compound; symmetry; system; method; remark; result
hexagonal VSi2; P6222; randomly distributed Si vacancies, 5% of Si sites or 3.2 defects per 100 total sites, initial magnetic moments parallel; r2SCAN on PBEsol geometries; this functional tends to overestimate metals' moments; N(E_F) 0.44 states/(eV atom)
cubic NiAl; Pm-3m; randomly distributed Ag_Al substitutional defects, concentration 12% on the aluminum sublattice, 6.1 per 100 sites overall; DFT (PBEsol); -; N(E_F) 0.47 states/(eV atom)
HfSi2; Cmcm; free-standing 1.09 nm thick (001) film, 6 atomic layers; PBEsol + non-self-consistent spin-orbit coupling on rescaled r2SCAN geometries; -; N(E_F) 0.224 states/(eV atom)
Ti45Si30O25 in amorphous form; -; rapidly cooled from the liquid state; LDA on PBEsol geometries; a learned potential made the glass; electronic density of states at the Fermi energy 0.59 states/(eV atom)
CuAl2; I4/mcm; randomly placed Ru atoms on Cu sites, 6.2 per 100 lattice sites, or 19% of the Cu sites; LDA on PBEsol geometries; -; N(E_F) 0.39 states/(eV atom)
orthorhombic TiSi2; Fddd; unsupported Ø 1.28 nm nanowire with [001] axial orientation, made, axes chosen so that a < b < c, 78-atom Ti26Si52 repeat unit; RPBE on rescaled r2SCAN geometries; "partly reconstructed from the ideal cut; functionals differ widely on its moments"; N(E_F) 0.367 states/(eV atom)
orthorhombic NiSi; Pnma; random distribution of V on the Ni sublattice, 24% of Ni sites or 12.0 defects per 100 total sites, initial magnetic moments parallel; r2SCAN on PBEsol geometries; "a cell changed shape, which a film might not allow; this functional tends to overestimate metals' moments"; N(E_F) 0.38 states/(eV atom)
cubic OsSi; Pm-3m; suspended (100)-oriented film, 1.03 nm in thickness,, 7-layer slab, Si-terminated on both sides; DFT (r2SCAN); "magnetic here, unlike the bulk, perhaps spuriously; functionals differ widely on its moments"; N(E_F) 0.333 states/(eV atom)
cubic ZrN; Fm-3m; suspended (100)-oriented film, 2.29 nm in thickness,, thickness of 10 atomic planes; PBEsol + non-self-consistent spin-orbit coupling on rescaled r2SCAN geometries; -; N(E_F) 0.332 states/(eV atom)
tetragonal TaP; I41md; suspended (001)-oriented film, 1.14 nm in thickness,, 8-atomic-layer slab, asymmetric termination, ordered Cl adsorption on the Ta-terminated top side at a coverage of 9 × 10¹⁴ atoms/cm²; DFT (r2SCAN); -; Fermi-level DOS normalized per conductor atom 0.307 states/(eV atom)
Ir48Ta12N40 in amorphous form; -; rapidly cooled from the liquid state; LDA on PBEsol geometries; "some light atoms bonded to each other; its elements have begun to separate, so it may depend on the cell's size; not fully relaxed; a learned potential made the glass"; electronic density of states at the Fermi energy 0.56 states/(eV atom)
cubic AuAl2; Fm-3m; suspended (111)-oriented film, 0.35 nm in thickness,, 3-atomic-layer slab, Al-terminated on both sides, unrelaxed spacing of 0.87 Å to the subsurface Au layer; PBEsol + non-self-consistent spin-orbit coupling on rescaled r2SCAN geometries; -; N(E_F) 0.406 states/(eV atom)
Al3Ti; I4/mmm; free-standing 0.86 nm diameter [110] nanowire, D022 structure, 20 atoms per repeat, as Al15Ti5; DFT (r2SCAN); "magnetic here, unlike the bulk, perhaps spuriously; a lower magnetic state may have been missed"; N(E_F) 0.366 states/(eV atom)
cubic OsAl; Pm-3m; suspended (110)-oriented film, 1.06 nm in thickness,, thickness of 5 atomic planes; RPBE on rescaled r2SCAN geometries; -; N(E_F) 0.973 states/(eV atom)
orthorhombic Ni2Si; Pnma; suspended (001)-oriented film, 1.05 nm in thickness,, 18-atomic-layer slab, Ni-terminated on both sides, unrelaxed spacing of 0.64 Å to the subsurface Si layer; RPBE on rescaled r2SCAN geometries; -; N(E_F) 0.494 states/(eV atom)
Mo; Im-3m; free-standing 1.95 nm diameter [100] nanowire, 60 atoms per repeat; RPBE on rescaled r2SCAN geometries; -; N(E_F) 0.844 states/(eV atom)
trigonal Ta2N; P-3m1; unsupported Ø 1.08 nm nanowire with [2-1-10] axial orientation, made, 21 atoms per unit cell, composition Ta14N7; RPBE on rescaled r2SCAN geometries; -; N(E_F) 0.493 states/(eV atom)
cubic TiN; Fm-3m; randomly distributed Ta_Ti substitutional defects, concentration 6% on the titanium sublattice, 2.9 per 100 sites overall; r2SCAN on PBEsol geometries; -; N(E_F) 0.39 states/(eV atom)
cubic Cu; Fm-3m; suspended (100)-oriented film, 1.07 nm in thickness,, 6-atomic-layer slab, ordered N adsorption on the top side at a coverage of 7.8 × 10¹⁴ atoms/cm²; RPBE on rescaled r2SCAN geometries; -; Fermi-level DOS normalized per conductor atom 0.300 states/(eV atom)
CoSi2; Fm-3m; free-standing 1.13 nm thick (110) film, 6 atomic layers, with 5 H atoms/nm² adsorbed in an ordered layer on the top face; PBEsol on rescaled r2SCAN geometries; -; Fermi-level DOS normalized per conductor atom 0.421 states/(eV atom)
amorphous Ti54W36N10; -; melt-quenched; LDA on PBEsol geometries; a learned potential made the glass; electronic density of states at the Fermi energy 0.96 states/(eV atom)
MoP; P-6m2; free-standing 0.65 nm thick (11-20) film, 4 atomic layers, with 5.6 N atoms/nm² adsorbed in an ordered layer on the top face; RPBE on rescaled r2SCAN geometries; functionals differ widely on its moments; Fermi-level DOS normalized per conductor atom 1.01 states/(eV atom)
hexagonal Ru; P63/mmc; randomly distributed Cu_Ru substitutional defects, defect-to-lattice-site ratio 3.1:100; LDA on PBEsol geometries; -; N(E_F) 0.85 states/(eV atom)
Al3Ir; P63/mmc; free-standing 0.21 nm thick (11-20) film, 1 atomic layer; RPBE on rescaled r2SCAN geometries; partly reconstructed from the ideal cut; N(E_F) 0.717 states/(eV atom)
cubic W; Im-3m; randomly distributed I_W substitutional defects, defect-to-lattice-site ratio 3.0:100; LDA on PBEsol geometries; -; N(E_F) 0.47 states/(eV atom)
Al; Fm-3m; randomly placed Ge atoms on Al sites, 12.0 per 100 lattice sites; LDA on PBEsol geometries; -; N(E_F) 0.41 states/(eV atom)
cubic Ni3Al; Pm-3m; randomly distributed Al vacancies, 48% of Al sites or 12.0 defects per 100 total sites, initial magnetic moments parallel; LDA on PBEsol geometries; "any ferromagnetism of this host is weak, and may not be real; the lattice partly rebuilt itself on relaxing; a cell changed shape, which a film might not allow"; N(E_F) 1.4 states/(eV atom)
cubic Rh; Fm-3m; randomly distributed Ru_Rh substitutional defects, defect-to-lattice-site ratio 25.0:100; r2SCAN on PBEsol geometries; -; N(E_F) 1.1 states/(eV atom)
NbAs; I41md; free-standing 0.69 nm thick (100) film, 4 atomic layers, with 2.4 N atoms/nm² adsorbed in an ordered layer on the top face; DFT (r2SCAN); "magnetic here, unlike the bulk, perhaps spuriously; functionals differ widely on its moments"; Fermi-level DOS normalized per conductor atom 0.549 states/(eV atom)
Ni5Al3; Cmmm; randomly placed Ni atoms on Al sites, 6.2 per 100 lattice sites, or 17% of the Al sites, begun with parallel moments; DFT (PBEsol); -; N(E_F) 0.51 states/(eV atom)
tetragonal TaAs; I41md; suspended (001)-oriented film, 2.34 nm in thickness,, 16 atomic layers thick, inequivalent surfaces, Ta termination on top; PBEsol on rescaled r2SCAN geometries; "a lower magnetic state may have been missed; the relaxation wasn't fully converged"; N(E_F) 0.324 states/(eV atom)
amorphous Ta36Si54C10; -; melt-quenched; LDA on PBEsol geometries; "some light atoms bonded to each other; a learned potential made the glass"; electronic density of states at the Fermi energy 0.42 states/(eV atom)